DFT results

DFT (r2SCAN) predicts that SrAl₂C₂ [I4/mmm] (elements: metals) has a minimum anti-site pair energy of 4.75 eV.
r2SCAN+rVV10 gives TlTmHfSe₄ [P1̄] (elements: metals) a minimum anti-site pair energy of 0.11 eV.
r2SCAN+rVV10 predicts that Ta₂Te₃ [P6₃/mmc] (elements: metals) has a minimum anti-site pair energy of 3.26 eV.
hybrid DFT (HSE06) gives Ba2ZnTeO6 [Fm-3m] (elements: metals) a minimum anti-site pair energy of 4.40 eV.
DFT (r2SCAN) predicts that ThOs₂P₂ [P4/nmm] (remark: another defect is cheaper) has a minimum anti-site pair energy of 5.84 eV.
DFT (r2SCAN) gives Mn7Co [Im-3m] a minimum anti-site pair energy of -0.50 eV.
DFT (r2SCAN) predicts that Zn₂AuScO₄ [P3̄m1] (elements: metals) has a minimum anti-site pair energy of 1.10 eV.
DFT (r2SCAN) predicts that Fe₃Co₄Al [P4/mmm] has a minimum anti-site pair energy of -0.06 eV.
DFT (r2SCAN) predicts that Sc₂Mn₃Al₉ [Cmcm] (elements: metals) has a minimum anti-site pair energy of 0.96 eV.
DFT (r2SCAN) predicts that LiSrAs [P6̄m2] (elements: metals) (remark: another defect is cheaper) has a minimum anti-site pair energy of 1.79 eV.
DFT (r2SCAN) predicts that SrMgPt [P4/nmm] (elements: metals) has a minimum anti-site pair energy of 1.74 eV.
DFT (r2SCAN) predicts that ZrIrSi [Pnma] (elements: metals) has a minimum anti-site pair energy of 2.56 eV.
DFT (r2SCAN) predicts that AgBeGaO3 [R3m] (elements: metals) has a minimum anti-site pair energy of 0.91 eV.
DFT (r2SCAN) predicts that LaInN₂ [R3̄m] (elements: metals) has a minimum anti-site pair energy of 0.87 eV.
r2SCAN+U predicts that LiNiVO₄ [Imma] (elements: metals) has a minimum anti-site pair energy of 0.14 eV.
DFT (r2SCAN) predicts that SrAgAs [P6₃/mmc] (elements: metals) (remark: another defect is cheaper) has a minimum anti-site pair energy of 2.39 eV.
DFT (r2SCAN) gives IrAl₃ [P6₃/mmc] (elements: metals) a minimum anti-site pair energy of 1.75 eV.
r2SCAN+rVV10 predicts that KIr₂Sb₂ [I4/mmm] (elements: metals) has a minimum anti-site pair energy of 3.36 eV.
DFT (r2SCAN) gives Co₂₁Ga₂B₆ [Fm3̄m] a minimum anti-site pair energy of 0.02 eV.
DFT (LDA) predicts that D019 YAl3 [P63/mmc] (elements: metals) has a minimum anti-site pair energy of 3.14 eV.
r2SCAN+rVV10 predicts that Cu₂Ga₂Te₃S [C2] has a minimum anti-site pair energy of 0.85 eV.
r2SCAN+rVV10 gives ordered AcAs₀.₂P₀.₈ [P6₃/mmc] (elements: metals) (remark: another defect is cheaper) a minimum anti-site pair energy of 10.08 eV.
hybrid DFT (HSE06) gives KZn2ScSe4 [P-3m1] (elements: metals) a minimum anti-site pair energy of 1.76 eV.
r2SCAN+U predicts that Ca₂Fe₁₀O₁₇ [P321] (elements: metals) has a minimum anti-site pair energy of 0.13 eV.
DFT (r2SCAN) predicts that YMn3SnB [P6/mmm] (elements: metals) has a minimum anti-site pair energy of 1.78 eV.
DFT (r2SCAN) gives hexagonal Mn₃Ge a minimum anti-site pair energy of 1.20 eV.
DFT (r2SCAN) predicts that LaAl2 [P6/mmm] (elements: metals) (remark: another defect is cheaper) has a minimum anti-site pair energy of 3.48 eV.
DFT (r2SCAN) gives SrZn₁₂ [Fm3̄c] (elements: metals) a minimum anti-site pair energy of 3.78 eV.
DFT (r2SCAN) predicts that CsCuHfS₃ [Cmcm] (elements: metals) has a minimum anti-site pair energy of 2.15 eV.
DFT (r2SCAN) predicts that TbNiAl₂ [Cmcm] has a minimum anti-site pair energy of 1.80 eV.
DFT (r2SCAN) predicts that Co₂ZnB₂ [Cmmm] (elements: metals) has a minimum anti-site pair energy of 1.99 eV.
DFT (r2SCAN) gives AgBO₂ [Cc] a minimum anti-site pair energy of 2.42 eV.